First-principles data

We ran r2SCAN ΔSCF on r2SCAN+rVV10 geometries on an O atom (in C5H4F3O2, which has no bond to the surface; bonded to C; accepting 2 H bonds from N; one of 2 alike) of reacted trifluoroacetylacetone (enol) (split into C5H4F3O2 (with no bond to the surface) and H (on N)) on (0001)-oriented β-Si3N4 with surface concentrations of 6.0 × 10¹⁴ NH2/cm² and 6.0 × 10¹⁴ NH/cm² (θ = 0.67 nm⁻²) (remark: not checked against measurements; other products may be lower) and found that its core-level O 1s binding-energy shift (relative to O bonded to C in gaseous Htfac) is -3.04 eV, its initial-state part of the O 1s shift (relative to O bonded to C in gaseous Htfac) is -1.97 eV and its final-state (screening) part of the O 1s shift (relative to O bonded to C in gaseous Htfac) is -1.07 eV.

When extra O atom at an interstitial site near the amorphous Al2O3/amorphous SiO2 interface (distance to interface 2 = 5.5 Å, in a-Al2O3, CN(O) = 1 at q = +2, CN(Al) = 2 at q = -2) is calculated with HSE (remark: one site in one model), the total spin magnetisation in charge state +2 is 2 μB, the shortest bond distance from the O atom, to a neighboring O, charge state +2 is 1.193 Å, the IAO charge of the O atom, charge state +2 is 0.11 e and the largest atomic Hirshfeld spin population, on O, charge state +2 is 0.91 μB.